## uncovered (110) face of tantalum, Zn atom (in C2H5Zn; bonded to C, and to 3 Ta of the surface) of reacted ZnEt2 (split into C2H5Zn (on Ta) and C2H5 (on Ta)), areal coverage of 0.81 per square nanometer
r2SCAN+rVV10 results
remark: other products may be lower
bond length Zn-C: 1.96 Å
shortest bond length Zn-Ta (to the surface): 2.81 Å
longest bond length Zn-Ta (to the surface): 2.88 Å
height above the adsorbate-free surface's top heavy atom: 2.2 Å